{"formula": "Au₂CoSc₃", "sg": "P4/mmm", "case": "cell parameters taken from Sc₃CoPd₂", "xc": "PBEsol+DMFT", "largest lasting moment of a d shell in the paramagnet [μB]": 0.290, "largest instantaneous moment of a d shell [μB]": 1.441, "mass enhancement of the quasiparticles": 1.157}